At the r²SCAN+U level, rhombohedral NaPuBr₆ [R3̄] shows a sizes of spin moments (with spin-orbit coupling, Pu) of 3.46 μB.